Crystal  Case  Method  Final distance of the struck atom from its site [Å]
InGaZnO₄ (IGZO)  lattice O atom given an initial recoil energy, layered, Ga/Zn-ordered structure, axes b < a < c, bonded to 2 Ga and 2 Zn, 182-atom cell at 0 K, kicked about 3° off [010], 33° from pointing at a bonded neighbour, on a line that passes 0.2 Å from the O atom 3.3 Å ahead, one trajectory after a recoil of 17.2 eV  r2SCAN molecular dynamics  3.7